{"compound": "CuZn₂AlTe₄", "space_group": "I4̄", "system": "temperature: 300", "method": "Boltzmann equation in r²SCAN+rVV10", "mean lattice thermal conductivity in r2SCAN with dispersion forces at 300 K [W/(m K)]": 12.6, "lattice thermal conductivity in its worst direction at 300 K by the Boltzmann equation in r2SCAN [W/(m K)]": 12.09, "ratio of the best direction's lattice thermal conductivity to the worst's at 300 K by the Boltzmann equation in r2SCAN": 1.06, "mean width of the phonons, as a share of their frequency, at 300 K by the Boltzmann equation in r2SCAN [%]": 0.92, "share of the lattice thermal conductivity that is tunnelling between modes at 300 K by the Boltzmann equation in r2SCAN [%]": 0.73}